MACE-MPA-0 (machine-learned potential) gives Pt$_{2}$AgCu$_{4}$Al$_{3}$ (space group Cm, no. 8) a formation energy per atom of -0.35 eV atom⁻¹.
GGA-PBEsol gives Ta$_{3}$CN$_{2}$ (space group Amm2, no. 38) a formation energy per atom of -1.02 eV atom⁻¹.
MACE-MPA-0 (machine-learned potential) gives InGaAl₂O₆ (space group R3) a formation energy per atom of -2.47 eV atom⁻¹.
GGA-PBEsol gives TiGeSi2N4O2 (space group P1) a formation energy per atom of -1.50 eV atom⁻¹.
PET-OMAD-S (machine-learned potential) gives Ta$_{3}$NbS$_{8}$ (space group P$\bar{3}$m1, no. 164) (remark: doubtful: it includes the strain energy of another functional's geometry) a formation energy per atom of -1.10 eV atom⁻¹.
PET-OMAD-S (machine-learned potential) predicts that Ta$_{2}$CuAl (space group Pmmm, no. 47) has a formation energy per atom of -0.07 eV atom⁻¹.
PET-OMat-S (machine-learned potential) gives In$_{3}$GaN$_{4}$ (space group C2/m, no. 12) a formation energy per atom of 0.22 eV atom⁻¹.
WC predicts that Ba$_{2}$CoNiO$_{5}$ (space group P4/mmm, no. 123) has a formation energy per atom of -1.94 eV atom⁻¹.